DFT results

r2SCAN meta-GGA predicts that interstitial Mg in diamond cubic Si [Fd-3m] (charge +2) (remark: such values missed their lab check; one k-point can split like atoms by about 0.3 eV; the frozen core may make Si's shifts 10 to 20% too large) has an initial-state Si 2p binding-energy shift from the perfect crystal (mean over 4 atoms 2.5 Å from the defect's centre) of 1.05 eV, an initial-state Si 2p binding-energy shift from the perfect crystal (mean over 6 atoms 2.8 Å from the defect's centre) of 0.89 eV and an initial-state Si 2p binding-energy shift from the perfect crystal (mean over 5 atoms 4.5 Å from the defect's centre) of 0.53 eV.